Computed values

r²SCAN + spin-orbit coupling gives K2AsOF5 (space group I4mm) a r2SCAN Eg w/ SOC of 4.29 eV.
r²SCAN + spin-orbit coupling predicts that C13H9BrF5N (space group Pc) has a r2SCAN Eg w/ SOC of 3.95 eV.
r²SCAN + spin-orbit coupling gives C12H6N4 (space group C2/c) a r2SCAN Eg w/ SOC of 4.29 eV.
r²SCAN + spin-orbit coupling gives C14H14BrFO (space group P1) a r2SCAN Eg w/ SOC of 3.46 eV.
r²SCAN + spin-orbit coupling gives C11H16BrN (space group P21, #4) a r2SCAN Eg w/ SOC of 4.04 eV.
r²SCAN + spin-orbit coupling predicts that cesium lanthanum yttrium selenide (Cs2LaYSe4) (space group P-3m1, #164) has a r2SCAN Eg w/ SOC of 2.24 eV.
r²SCAN + spin-orbit coupling predicts that double perovskite CaO6Sr2U has a r2SCAN Eg w/ SOC of 2.17 eV.
r²SCAN + spin-orbit coupling gives N2SeZr2 (space group P63/mmc, #194) a r2SCAN Eg w/ SOC of 0.65 eV.
r²SCAN + spin-orbit coupling predicts that hafnium titanium cobalt antimonide (HfTiCo2Sb2) (space group Pm, #6) has a r2SCAN Eg w/ SOC of 1.22 eV.
r²SCAN + spin-orbit coupling predicts that rubidium cobalt silver hydride (Rb2CoAgH6) (space group P-3m1, #164) has a r2SCAN Eg w/ SOC of 2.26 eV.
r²SCAN + spin-orbit coupling gives lutetium yttrium oxide (LuYO3) (space group Pnma, #62) a r2SCAN Eg w/ SOC of 4.77 eV.
r²SCAN + spin-orbit coupling predicts that rubidium magnesium cadmium antimonide (RbMg2Cd2Sb3) (space group P-4m2, #115) has a r2SCAN Eg w/ SOC of 0.65 eV.